NaBi, (110) film, ~14 Å thick ({100} of the parent cubic lattice), outermost Na replaced by K / PBEsol (remark: doubtful) / density of electronic states g(E) within roughly 0.2 eV on either side of the Fermi level: 0.474 states/eV per atom